Computed values

| Formula | Space group | Method | Remark | Result |
|---|---|---|---|---|
| Rb4Cl3F | Cmmm | r²SCAN+rVV10 | - | electron DOS effective mass 0.45 m0; effective density of states in the conduction band at room temperature 7.5e+18 cm⁻³; energy separation between the two lowest conduction bands 1.00 eV; hole mass 6.2 m0; m_dh* 9.0 m0; valence band effective density of states N_v at room temperature 6.8e+20 cm⁻³ |
| Sc6GeTe2Se3 | C2/m | r²SCAN | - | orbital-resolved DOS at E_F for Sc 3d (eV⁻¹ per Sc atom) 0.87; orbital-resolved DOS at E_F for Ge 4s (eV⁻¹ per Ge atom) 0.003; orbital-resolved DOS at E_F for Ge 4p (eV⁻¹ per Ge atom) 0.057; orbital-resolved DOS at E_F for Te 5s (eV⁻¹ per Te atom) 0.003; orbital-resolved DOS at E_F for Te 5p (eV⁻¹ per Te atom) 0.067; orbital-resolved DOS at E_F for Se 4p (eV⁻¹ per Se atom) 0.046 |
| Ag(O2)F2 | C2/m | r²SCAN+rVV10 | - | theoretical energy band gap 0.6 eV |
| BaSr7MnTi7O24 | R3m | r²SCAN+U | - | per-atom electron population of the occupied Ba(5p) states 5.9; band center ε_5p − E_VBM of occupied Ba states -10.14 eV; per-atom electron population of the occupied Mn(3d) states 4.8; band center ε_3d − E_VBM of occupied Mn states -4.12 eV; per-atom electron population of the occupied Ti(3d) states 1.9; band center ε_3d − E_VBM of occupied Ti states -3.36 eV |
| FeNi12Rh5 | Cmmm | r²SCAN | - | per-atom electron population of the occupied Fe(3d) states 6.5; occupied Fe 3d band center relative to the Fermi level -3.49 eV; per-atom electron population of the occupied Ni(3d) states 8.8; occupied Ni 3d band center relative to the Fermi level -2.27 eV; per-atom electron population of the occupied Rh(4d) states 8.3; occupied Rh 4d band center relative to the Fermi level -3.13 eV |
| Ca8Cr3N8 | C2/m | r²SCAN | metallic, and in good metals electrons carry most of the heat | B/G ratio 1.78; longitudinal sound velocity 6.66 km s⁻¹; transverse acoustic velocity 3.78 km s⁻¹; Debye sound velocity v_D 4.20 km s⁻¹; Debye temp. 495 K; κ_L,min 1.2 W/mK |
| LaSc3Al8 | P3m1 | r²SCAN | - | average partial charge on lanthanum by Bader partitioning 0.98 e; average partial charge on scandium by Bader partitioning 1.37 e; average partial charge on aluminum by Bader partitioning -0.64 e |
| 6R-calcium digermanide | - | r²SCAN | - | B_0 57 GPa |
| Zr4CoPdP2 | Pm | r²SCAN | - | second-order elastic constant C46 8.8 GPa |
| RbZr2Se6 | Immm | r²SCAN+rVV10 | - | shortest Se–Se bond length 2.65 Å; nearest-neighbour Zr–Se distance 2.74 Å; nearest-neighbour Rb–Se distance 3.49 Å |
| SrPt5Ga2 | Immm | r²SCAN | - | enthalpy of formation -0.7 eV/atom |
| Ca2Al3Sn | R-3m | r²SCAN | - | real part of the dielectric function at 633 nm -7.9; imaginary dielectric function ε_2(633 nm) 18 |